formula, space group, system, theory, remark, result
amorphous indium gallium zinc oxide with an atomic ratio of In:Ga:Zn = 2:1:2, -, "O atom (bonded to 1 In and 2 Ga; 2.80 Å from the defect) at an O vacancy with one H 2.2 Å away (charge -1; as H on metal; the missing O was bonded to 2 In and 1 Zn; the metals nearest to the vacant site are Zn at 1.7 Å, In at 2.0 Å, In at 2.4 Å, Zn at 2.9 Å and Ga at 3.5 Å)", HSE06 on r2SCAN geometries, "such values missed their lab check; a learned potential made the glass; metals trap two of the electrons, and in HSE06 such forms are almost never as stable as charge +1", ¹⁷O quadrupolar coupling constant C_Q 5.66 MHz
wurtzite aluminium nitride, -, "lanthanum substituting for aluminum, charge state q = 0", r2SCAN + T-matrix, not checked against measurements, "lowest resonant phonon-scattering frequency, sharp or broad, from the scattering phase shifts 2.7 THz"
"GaEt3 adsorbed on W(110), with half a layer of O in threefold hollows (2×1)", -, associative (non-dissociative) adsorption at 0.88 nm⁻², vdW-DF2, not checked against measurements, ΔE_ads (negative means binding) -0.84 eV
RuSi, Pm-3m, "dissolved Cr, rich limits set by the pure elements or spontaneous vacancies, ignoring other compounds", optB86b-vdW on r2SCAN geometries, not checked against measurements; this route is in doubt, "Ru-rich equilibrium activation enthalpy of interstitial diffusion, with its most stable site as the zero of energy 6.22 eV; Si-rich equilibrium activation enthalpy of interstitial diffusion, with its most stable site as the zero of energy 6.82 eV"
diamond-cubic Ge, Fd-3m, "As on Ge's site next to Bi on Ge's site, net spin 1 μB at charge +1 and 0 μB at charge 0", HSE06, "one charge is never the lowest (negative U); it has rearranged away from the named sites; the carrier changes its orbital on the way; one vibration describes it poorly; from an extrapolated curve; such barriers missed their lab check, and real ones can be far lower", "classical electron-capture energy barrier from the crossing of the configuration-coordinate curves, initial charge +1 0.00 eV; electron capture barrier from Marcus theory (initial charge state +1) 0.00 eV; nonradiative hole capture barrier in the Marcus approximation, charge state 0 before capture 0.09 eV"
antipolar orthorhombic (Pbca) ZrO2 with Y on 3.12% of the cation sites and Cl on 1.56% of the anion sites, -, "stress-free, one quasi-random Zr31YO63Cl cell", r2SCAN+rVV10, -, effective coordination number around Cl 3.2; mean bond length around Cl 2.499 Å
clean TiN(100) slab, -, "surface Ti atom (bonded to 5 N, and to Br of the adsorbate; 0.1 Å below the adsorbate-free surface's top heavy atom; one of 3 alike) beside reacted SiBr4 (split into Br3Si (on Ti) and Br (on Ti)), coverage 0.86 × 10¹⁴ cm⁻²", r2SCAN ΔSCF on r2SCAN+rVV10 geometries, "its lab check passed, but had no case like this; its calibration, in a metal, may not carry over; other products may be lower", "EB(Ti 2p3/2) (EF = 0, calibrated to one experimental line) 454.96 eV"
"near-interfacial silicon vacancy in a SiO2/Si0.75Ge0.25 heterostructure ((110) orientation, Si0.75Ge0.25 strained in plane to match silicon)", -, "8.7 Å deep in Si0.75Ge0.25, measured from interface 1, 4-fold coordinated by Si", HISS, one site in one model; a nearby site is lower; a lower state of another sort isn't counted; the same calculation in HSE06 missed its lab check, effective correlation energy U for defect charge q = -1 0.21 eV